Calculated properties

* Tl3ZnAsSe4 (space group P1), biaxial ε∥ = +1%, (001) plane: HSE cell volume per atom 29.8 Å^3/atom
* TiMnIrGe (space group F-43m): HSE computed energy band gap 1.24 eV
* AlWO4 (space group C2/m): GGA-PBEsol (remark: doubtful) orientationally averaged effective hole mass (harmonic average) 4.655 mₑ
* Zr4AlSiC2 (space group P-6m2): GGA-PBEsol D(E) averaged from about 0.2 eV below to about 0.2 eV above EF 0.379 states/eV per atom
* Mo7Ta (space group Immm): PET-MAD-S 1.6 (machine-learned potential) lowest optical phonon frequency at Γ (imaginary shown as negative) 89.68 cm⁻¹
* rammelsbergite (NiAs2) (space group Pnnm): optB88-vdW D(E) averaged from about 0.2 eV below to about 0.2 eV above EF 0.409 states/eV per atom
* Al3GaBAs5 (space group R3m), R3m site ordering, fraction of unlike pairs = 14%: GGA-PBEsol cell volume per atom 21.0 Å^3/atom
* GaAlIn8P6As4 (space group C2): GGA-PBEsol cell volume per atom 25.4 Å^3/atom
* C3F6 (space group P-1), under 1 GPa: rVV10 cell volume per atom 11.5 Å^3/atom
* Se2Br (space group C2/m), same cell size and shape as Se2Cl: rev-vdW-DF2 computed minimum vertical band gap 0.787 eV
* MgZr2Mo (space group P4/mmm): GGA-PBEsol (remark: without LO-TO splitting) highest phonon wavenumber at q = 0 (without LO–TO splitting) 256 cm⁻¹
* CrMgRbCsH6 (space group P3m1), ferromagnetic configuration: HSEsol net magnetization 0.20 μB per atom
* FeTe (space group Cmcm), same cell size and shape as VTe: LDA D(E) averaged from about 0.4 eV below to about 0.4 eV above EF 1.596 states/eV per atom, largest single-site spin moment (m_max) 2.243 μB; vs measured: unstrained FeTe (P4/nmm): ordered moment = 2 μB (for Fe)
* ZrS2 (space group R-3m): rev-vdW-DF2 computed energy band gap 0.69 eV; vs measured: ZrS2 (P-3m1): band gap = 1.82 eV
* IrMo2 (space group Cmcm), same cell size and shape as Fe2Ir: r²SCAN D(E) averaged from about 0.2 eV below to about 0.2 eV above EF 0.647 states/eV per atom
* PtNi5Co4 (space group Amm2), +5.4% shear deformation between [100] and [001]: HSE (remark: doubtful: the cells may be in different spin or electronic states, so their differences needn't come from the stated change) D(E) averaged from about 0.2 eV below to about 0.2 eV above EF 0.195 states/eV per atom, spin polarization P close to the Fermi level 3.63 %, largest single-site spin moment (m_max) 2.278 μB